PBE0-D3(BJ) run on gaseous BF(OH)2 finished: dipole moment = 1.85 D, HOMO energy level = -9.79 eV, calculated HOMO-LUMO separation = 9.36 eV, zero point energy = 97.6 kJ mol⁻¹, absolute entropy at 298 K (standard state) = 276 J/(mol K), calculated harmonic wavenumber of the strongest IR absorption band = 1448 cm^-1
ωB97M-V without VV10//ωB97X-D3(BJ) run on gaseous NiOF, name: fluorooxonickel finished: dipole moment = 0.77 D
ωB97X-D3(BJ) run on gaseous BBr2CH3 finished: dipole moment = 1.53 D
PBE0-D3(BJ) run on gaseous WO2Br finished: electric dipole moment = 2.51 D, HOMO energy level = -7.84 eV, calculated HOMO/LUMO gap, ΔE(H-L) = 3.98 eV, zero-point vibration energy = 17.5 kJ mol⁻¹, standard molar entropy S°_m(298 K) = 339 J/(mol K)
scalar-relativistic r²SCAN run on pair of neutral In and Te atoms in vacuum, lowest state found, positive when the dipole vector (− to +) points toward Te finished: μ at 0.35 Å separation = -0.69 D, μ at 0.4 Å separation = -0.83 D, μ at 0.45 Å separation = -0.86 D, μ at 0.5 Å separation = -0.67 D, μ at 0.6 Å separation = -1.03 D, μ at 0.7 Å separation = 1.20 D
ωB97M-V without VV10//ωB97X-D3(BJ) run on gaseous GaF2I, name: difluoroiodogallium finished: dipole moment = 2.25 D
ωB97M-V without VV10//ωB97X-D3(BJ) run on gaseous AlBr3(CO), name: tribromo(carbonyl)aluminium finished: dipole moment = 2.85 D
PBE0-D3(BJ) run on gaseous MoOF4 finished: dipole moment = 0.14 D, HOMO energy level = -11.95 eV, calculated HOMO-LUMO separation = 6.98 eV, zero point energy = 34.2 kJ mol⁻¹, absolute entropy at 298 K (standard state) = 335 J/(mol K), calculated harmonic wavenumber of the strongest IR absorption band = 730 cm^-1
ωB97M-V without VV10//ωB97X-D3(BJ) run on gaseous IO, name: iodine monoxide finished: dipole moment = 2.39 D
ωB97M-V without VV10//ωB97X-D3(BJ) run on gaseous [ZnCl2]2, name: zinc dichloride dimer finished: dipole moment = 0.08 D
ωB97M-V without VV10//ωB97X-D3(BJ) run on gaseous CH2SH, name: sulfanylmethyl radical finished: dipole moment = 0.82 D
scalar-relativistic r²SCAN run on an isolated pair of neutral Na and Pd atoms, lowest electronic state found, positive if the Pd end is positive finished: μ at 1.1 Å separation = 1.88 D, μ at 1.2 Å separation = -1.72 D, μ at 1.3 Å separation = -2.81 D, μ at 1.4 Å separation = -3.15 D, μ at 1.5 Å separation = -3.24 D, μ at 1.6 Å separation = -3.28 D
ωB97X-D3(BJ) run on gaseous RuH(cyclo[NSiH2NHSiH2])(dmbd)(CO)2, dmbd: 2,3-dimethylbutadiene finished: dipole moment = 5.00 D
ωB97M-V without VV10//ωB97X-D3(BJ) run on gaseous PdH2, name: palladium dihydride (remark: a species has a lower, rearranged form) finished: dipole moment = 1.27 D
ωB97M-V without VV10//ωB97X-D3(BJ) run on gaseous Co(NH2), name: amidocobalt (remark: spin-contaminated) finished: dipole moment = 2.29 D
ωB97M-V without VV10//ωB97X-D3(BJ) run on gaseous NtBu, name: tert-butylnitrene finished: dipole moment = 2.20 D